Crystal, Space group, Method, V/N [A^3/atom]
monoclinic Ag5In4Sn, Cm, GGA-PBEsol, 20.8